Computed values

| compound | symmetry | system | theory | remark | result |
|---|---|---|---|---|---|
| monoclinic ZrO2 | P21/c | Cl on O's site next to Ta on Zr's site, charge 0, spin 1, on the O site with 3 Zr at a mean 2.09 Å, about C1 symmetry, nucleus: O with 3 Zr at 2.14 to 2.29 Å and 1 Ta at 2.22 Å, 2.22 Å from the atom with the most spin | r2SCAN on HSE06 geometries | in a test radical the isotropic part was over 25% off the all-electron value | ¹⁷O isotropic hyperfine coupling constant -2.07 MHz; anisotropic part b of the ¹⁷O hyperfine interaction (A∥ = a_iso + 2b) 1.64 MHz |
| orthorhombic hafnium dioxide (HfO2) | #29 | Zr–vacancy defect pair (Zr_Hf–Vac_O), charge +1, spin 1/2, on the O site with 3 Hf at a mean 2.10 Å, about C1 symmetry, nucleus: O with 4 Hf at 2.09 to 2.34 Å, 4.46 Å from the atom with the most spin | DD-PBE0 on HSE06 geometries | the electron may be partly the host's own | ¹⁷O isotropic hyperfine coupling constant -12.8 MHz; anisotropic part b of the ¹⁷O hyperfine interaction (A∥ = a_iso + 2b) -4.06 MHz; atomic spin population (Voronoi partitioning) 0.064 electrons |
| alpha-aluminium oxide | #167 | N–Zn defect pair (N_O–Zn_Al), charge 0, spin 1, about C1 symmetry, nucleus: O with 3 Al at 1.83 to 1.93 Å and 1 Zn at 2.14 Å, 2.68 Å from the atom with the most spin | PBEsol on HSE06 geometries | - | ¹⁷O isotropic hyperfine coupling constant -7.45 MHz; anisotropic part b of the ¹⁷O hyperfine interaction (A∥ = a_iso + 2b) -7.26 MHz; ¹⁷O nuclear quadrupole coupling e²Qq/h 1.93 MHz; atomic spin population (Voronoi partitioning) 0.089 electrons |